Calculated properties

Calculations on the etch step (*Si)SiCl3 → *SiCl + SiCl2(g) (SiCl2 leaving; once the site has reacted with 2 HCl) on (2×1)-reconstructed Si(100) carrying one Cl on every dimer atom (1.18 nm² surface cell) with RPBE//r2SCAN+rVV10 (remark: r2SCAN+rVV10 missed its lab check on barriers; includes the strain of a crowded layer) yield an activation energy barrier of 1.41 eV and an activation energy of the reverse reaction, measured from the adsorbed products of 1.32 eV. With HSE06-D3(BJ)//r2SCAN+rVV10, we obtain for the reaction O-Hf(C5H5)(NMe2)2* + O3 → O-Hf(NMe2)2(C5H5O3)* (oxidant's insertion; following O-H* + HfCp(NMe2)3 → O-Hf(C5H5)(NMe2)2* + HNMe2; the grafted Hf is bonded to one O of the surface) on α-cristobalite SiO₂(101) with 4.9 Q3 silanols (single Si-OH) per nm² (1.63 nm² surface cell) (remark: not checked against measurements; a lower path may exist; a spin crossing wasn't calculated; an electron probably moves on adsorption; its electronic state is in doubt; one determinant describes ozone poorly; the surface has already gained unpaired spins) a barrier height referenced to the adsorbed state of 0.63 eV.